First-principles data

* AlAs2Ga2P [I-4m2], (001)-plane biaxial strain: +0.8%: r2SCAN meta-GGA (remark: without LO-TO splitting) highest zone-center phonon 391 cm⁻¹
* ordered PtSe0.5S0.5 [Fmmm], -0.75% strain applied along the [100] axis: r2SCAN meta-GGA energy relative to the unstrained cell 0.503 meV/atom, uniaxial stress, positive in tension -1.069 GPa
* ZnZr3 [Pmmn]: SCAN (remark: doubtful: it includes the strain energy of another functional's geometry) formation energy -0.12 eV per atom
* Cu3InO2 [R-3m]: BLYP density of states within about 0.2 eV of the Fermi level 0.061 states/eV per atom